- HNMe2 adsorbed on bare InP(110), undissociated, 0.68 molecules/nm²: r²SCAN+rVV10 length of the shortest adsorbate-to-surface N-In bond 2.35 Å, largest change in C–N bond distance upon adsorption 0.020 Å, largest change in N–H bond distance upon adsorption 0.010 Å
- the gas-phase dissociative electron attachment e⁻ + NbI5 → NbI4⁻ + I: r²SCAN-D4//ωB97X-D3(BJ) (remark: not checked against measurements) thermochemical threshold at 0 K -1.41 eV